Crystal & Symmetry & System & Functional & Remark & Result \\
\hline
GeSnS3Te & P3m1 & - & SCAN+rVV10 & - & volume 23.1 Å³ per atom \\
AuIn2Sn & I-4m2 & - & mBEEF & - & density of states within about 0.2 eV of the Fermi level 0.395 states/eV per atom; mean Fermi velocity 12.68 10⁵ m/s \\
Pt3Fe2 & I4/mmm, tetragonal & same cell size and shape as Fe2Ni3 & r²SCAN & - & lowest optical phonon at the zone centre (negative if imaginary) 113.9 cm⁻¹ \\
Mo2WS2Se4 & Cm, monoclinic & - & r2SCAN+D3(BJ) & - & volume 19.7 Å³ per atom \\
BaSrCu3O5 & Amm2 & -3% biaxial strain in the (001) plane & r²SCAN & - & lattice constant a 3.557 Å; lattice constant b 3.840 Å; lattice constant c 20.86 Å; density 5.778 g/cm³; mean distance to the nearest neighbour 2.024 Å; shortest distance from O to its first shell of neighbours 1.825 Å \\
GaMgNiRu & F-43m, cubic & - & HISS & - & density of states within about 0.2 eV of the Fermi level 0.258 states/eV per atom; mean Fermi velocity 8.691 10⁵ m/s; shear modulus (Hill average) 99.58 GPa; Young's modulus (Hill average) 249.4 GPa; elastic constant C11 278.0 GPa; elastic constant C12 112.7 GPa \\
Al3Ga4InAs8 & R3m, rhombohedral & - & SCAN+rVV10 & doubtful: it includes the strain energy of another functional's geometry & energy of formation -0.42 eV per atom \\
Mg2RbCsCl6 & Fm-3m, cubic & - & r2SCAN+D3(BJ)-ATM & - & static permittivity 8.0 \\